Simulation summary

## monoclinic NaZn(CO<sub>3</sub>)(OH) [Pc, monoclinic], free holes
r²SCAN + SOC results
absolute Seebeck coefficient S(T = 300 K) at doping level N = 1e+18 cm⁻³: 695 uV/K
absolute Seebeck coefficient S(T = 300 K) at doping level N = 1e+19 cm⁻³: 497 uV/K
absolute Seebeck coefficient S(T = 300 K) at doping level N = 1e+20 cm⁻³: 304 uV/K
absolute Seebeck coefficient S(T = 300 K) at doping level N = 1e+21 cm⁻³: 142 uV/K

## monoclinic Ba<sub>2</sub>MgGa<sub>2</sub>P<sub>4</sub> [C2/m, monoclinic], free holes
r²SCAN + SOC results
remark: The undoped crystal's own electrons and holes change the coefficient by 10 μV/K or more up to 10¹⁹ per cm³ at 600 K and up to 10²⁰ at 900 K, and the second set's often at heavier doping and lower temperature too. Those values, of which some even have their sign reversed, hang on the gap, and on giving electrons and holes the same relaxation time. r2SCAN usually makes a gap too narrow. HSE06 gives these bands a gap of 0.91 eV
absolute Seebeck coefficient S(T = 300 K) at doping level N = 1e+18 cm⁻³: 619 uV/K
absolute Seebeck coefficient S(T = 300 K) at doping level N = 1e+19 cm⁻³: 421 uV/K
absolute Seebeck coefficient S(T = 300 K) at doping level N = 1e+20 cm⁻³: 226 uV/K
absolute Seebeck coefficient S(T = 300 K) at doping level N = 1e+21 cm⁻³: 59 uV/K

## monoclinic La<sub>2</sub>YScS<sub>6</sub> [P2<sub>1</sub>/c, monoclinic], free holes
HSE06 + SOC results
absolute Seebeck coefficient S(T = 300 K) at doping level N = 1e+18 cm⁻³: 452 uV/K
absolute Seebeck coefficient S(T = 300 K) at doping level N = 1e+19 cm⁻³: 259 uV/K
absolute Seebeck coefficient S(T = 300 K) at doping level N = 1e+20 cm⁻³: 101 uV/K
absolute Seebeck coefficient S(T = 300 K) at doping level N = 1e+21 cm⁻³: 45 uV/K

## orthorhombic DySBr [Pmmn, orthorhombic], free holes
r²SCAN + SOC results
absolute Seebeck coefficient S(T = 300 K) at doping level N = 1e+18 cm⁻³: 498 uV/K
absolute Seebeck coefficient S(T = 300 K) at doping level N = 1e+19 cm⁻³: 302 uV/K
absolute Seebeck coefficient S(T = 300 K) at doping level N = 1e+20 cm⁻³: 123 uV/K
absolute Seebeck coefficient S(T = 300 K) at doping level N = 1e+21 cm⁻³: 49 uV/K

## tetragonal Zn<sub>2</sub>GeSiAs<sub>4</sub> [I-4, tetragonal], CB electrons
r²SCAN + SOC results
remark: The undoped crystal's own electrons and holes change the coefficient by 10 μV/K or more up to 10¹⁸ per cm³ at 900 K, and the second set's often at heavier doping and lower temperature too. Those values hang on the gap, and on giving electrons and holes the same relaxation time. r2SCAN usually makes a gap too narrow. HSE06 gives these bands a gap of 1.34 eV
absolute Seebeck coefficient S(T = 300 K) at doping level N = 1e+18 cm⁻³: -349 uV/K
absolute Seebeck coefficient S(T = 300 K) at doping level N = 1e+19 cm⁻³: -169 uV/K
absolute Seebeck coefficient S(T = 300 K) at doping level N = 1e+20 cm⁻³: -67 uV/K
absolute Seebeck coefficient S(T = 300 K) at doping level N = 1e+21 cm⁻³: -35 uV/K

## tetragonal Sr<sub>2</sub>Ca<sub>2</sub>As<sub>2</sub>O [I4/mmm, tetragonal], CB electrons
r²SCAN + SOC results
absolute Seebeck coefficient S(T = 300 K) at doping level N = 1e+18 cm⁻³: -354 uV/K
absolute Seebeck coefficient S(T = 300 K) at doping level N = 1e+19 cm⁻³: -169 uV/K
absolute Seebeck coefficient S(T = 300 K) at doping level N = 1e+20 cm⁻³: -50 uV/K

## rhombohedral Ba<sub>3</sub>LaIrO<sub>6</sub> [R-3c, rhombohedral], free holes
HSE06 + SOC results
remark: The holes are so heavy that they may hop rather than move in bands, which the calculation assumes
absolute Seebeck coefficient S(T = 300 K) at doping level N = 1e+18 cm⁻³: 751 uV/K
absolute Seebeck coefficient S(T = 300 K) at doping level N = 1e+19 cm⁻³: 553 uV/K
absolute Seebeck coefficient S(T = 300 K) at doping level N = 1e+20 cm⁻³: 354 uV/K
absolute Seebeck coefficient S(T = 300 K) at doping level N = 1e+21 cm⁻³: 148 uV/K

## cubic double perovskite Sr<sub>2</sub>GaSbO<sub>6</sub>, free holes
r²SCAN + SOC results
absolute Seebeck coefficient S(T = 300 K) at doping level N = 1e+18 cm⁻³: 711 uV/K
absolute Seebeck coefficient S(T = 300 K) at doping level N = 1e+19 cm⁻³: 513 uV/K
absolute Seebeck coefficient S(T = 300 K) at doping level N = 1e+20 cm⁻³: 318 uV/K
absolute Seebeck coefficient S(T = 300 K) at doping level N = 1e+21 cm⁻³: 142 uV/K

## trigonal BaMg<sub>2</sub>Bi<sub>2</sub> [P-3m1, trigonal], free holes
r²SCAN + SOC results
remark: The undoped crystal's own electrons and holes change the coefficient by 10 μV/K or more up to 10¹⁸ per cm³ at 600 K and up to 10¹⁹ at 900 K, and the second set's often at heavier doping and lower temperature too. Those values hang on the gap, and on giving electrons and holes the same relaxation time. r2SCAN usually makes a gap too narrow. HSE06 gives these bands a gap of 0.50 eV
absolute Seebeck coefficient S(T = 300 K) at doping level N = 1e+18 cm⁻³: 348 uV/K
absolute Seebeck coefficient S(T = 300 K) at doping level N = 1e+19 cm⁻³: 185 uV/K
absolute Seebeck coefficient S(T = 300 K) at doping level N = 1e+20 cm⁻³: 66 uV/K

## Al6Ge5 [R-3c], electrons
HSE06 + SOC results
absolute Seebeck coefficient S(T = 300 K) at doping level N = 1e+18 cm⁻³: -540 uV/K
absolute Seebeck coefficient S(T = 300 K) at doping level N = 1e+19 cm⁻³: -345 uV/K
absolute Seebeck coefficient S(T = 300 K) at doping level N = 1e+20 cm⁻³: -171 uV/K
absolute Seebeck coefficient S(T = 300 K) at doping level N = 1e+21 cm⁻³: -48 uV/K

## Cu2CdSiSe4 [Pmn21], holes
r²SCAN + SOC results
remark: The undoped crystal's own electrons and holes change the coefficient by 10 μV/K or more up to 10¹⁸ per cm³ at 900 K, and the second set's often at heavier doping and lower temperature too. Those values hang on the gap, and on giving electrons and holes the same relaxation time. r2SCAN usually makes a gap too narrow. HSE06 gives these bands a gap of 1.53 eV
absolute Seebeck coefficient S(T = 300 K) at doping level N = 1e+18 cm⁻³: 483 uV/K
absolute Seebeck coefficient S(T = 300 K) at doping level N = 1e+19 cm⁻³: 291 uV/K
absolute Seebeck coefficient S(T = 300 K) at doping level N = 1e+20 cm⁻³: 139 uV/K
absolute Seebeck coefficient S(T = 300 K) at doping level N = 1e+21 cm⁻³: 68 uV/K

## CsMgF3 [Pm-3m], electrons
HSE06 + SOC results
absolute Seebeck coefficient S(T = 300 K) at doping level N = 1e+18 cm⁻³: -387 uV/K
absolute Seebeck coefficient S(T = 300 K) at doping level N = 1e+19 cm⁻³: -198 uV/K
absolute Seebeck coefficient S(T = 300 K) at doping level N = 1e+20 cm⁻³: -61 uV/K

## half-Heusler DyNiBi, CB electrons
r²SCAN + SOC results
remark: The undoped crystal's own electrons and holes change the coefficient by 10 μV/K or more up to 10¹⁸ per cm³ at 300 K, up to 10¹⁹ at 600 K and up to 10²⁰ at 900 K, and the second set's often at heavier doping and lower temperature too. Those values hang on the gap, and on giving electrons and holes the same relaxation time. In the DFT code and without spin-orbit coupling, HSE06 gives these bands a gap of 0.31 eV
absolute Seebeck coefficient S(T = 300 K) at doping level N = 1e+18 cm⁻³: -476 uV/K
absolute Seebeck coefficient S(T = 300 K) at doping level N = 1e+19 cm⁻³: -416 uV/K
absolute Seebeck coefficient S(T = 300 K) at doping level N = 1e+20 cm⁻³: -220 uV/K
absolute Seebeck coefficient S(T = 300 K) at doping level N = 1e+21 cm⁻³: -59 uV/K

## orthorhombic ordered Ba<sub>0.5</sub>Sr<sub>1.5</sub>Si [Pmc2<sub>1</sub>, orthorhombic], CB electrons
HSE06 + SOC results
absolute Seebeck coefficient S(T = 300 K) at doping level N = 1e+18 cm⁻³: -328 uV/K
absolute Seebeck coefficient S(T = 300 K) at doping level N = 1e+19 cm⁻³: -150 uV/K
absolute Seebeck coefficient S(T = 300 K) at doping level N = 1e+20 cm⁻³: -45 uV/K

## tetragonal MgGaAlSe<sub>4</sub> [I-4, tetragonal], free holes
r²SCAN + SOC results
absolute Seebeck coefficient S(T = 300 K) at doping level N = 1e+18 cm⁻³: 634 uV/K
absolute Seebeck coefficient S(T = 300 K) at doping level N = 1e+19 cm⁻³: 436 uV/K
absolute Seebeck coefficient S(T = 300 K) at doping level N = 1e+20 cm⁻³: 247 uV/K
absolute Seebeck coefficient S(T = 300 K) at doping level N = 1e+21 cm⁻³: 104 uV/K

## TiGeO4 [I-4m2], electrons
HSE06 + SOC results
absolute Seebeck coefficient S(T = 300 K) at doping level N = 1e+18 cm⁻³: -612 uV/K
absolute Seebeck coefficient S(T = 300 K) at doping level N = 1e+19 cm⁻³: -414 uV/K
absolute Seebeck coefficient S(T = 300 K) at doping level N = 1e+20 cm⁻³: -216 uV/K
absolute Seebeck coefficient S(T = 300 K) at doping level N = 1e+21 cm⁻³: -46 uV/K